Calculated properties

At the r2SCAN level, BaNbNpO6 (P-31c) shows a mean electron effective mass of 5.30 electron masses. At the r2SCAN+rVV10 level, Cs2Mn3Se4 (Ibam) shows a mean electron effective mass of 3.40 electron masses. According to r2SCAN, As2CsGa2O7Rb (Imm2) has a mean electron effective mass of 1.40 electron masses. According to r2SCAN+rVV10, C8H22Br2Si3 (C2/c) has a mean electron effective mass of 1.50 electron masses.